Cleavage along a (111) plane doped with Sn at Rh sites in Rh in Fm3̄m, No. 225 (4.0 Sn per nm² or 1 per 4 primitive cells of the plane, neutral cell, cut between atomic planes 2.19 Å apart) was studied in r²SCAN (remark: not checked against measurements), where its W_sep(with Sn) − W_sep(pure) per Sn atom for rigid cleavage equals -1.01 eV, its theoretical cohesive strength for rigid-block separation equals 30.0 GPa and its relative change in maximum cleavage stress compared with the pristine crystal equals -13.2 %.